formula  symmetry  system  method  result
ordered InSe$_{0.125}$S$_{0.875}$  No. 160  -  rev-vdW-DF2  volume 27.2 Å3/atom
A15 V$_3$Au  -  Ti substituting for Au, 1 out of 8  DFT-r2SCAN  ΔE$_{sub}$ -0.17 eV
Ag$_2$SnSe$_3$ (silver tin selenide)  No. 44  -  DFT-r2SCAN  volume 27.8 Å3/atom
Sc$_2$GeSe  No. 166  -  DFT-PBEsol  formation energy -1.31 eV atom⁻¹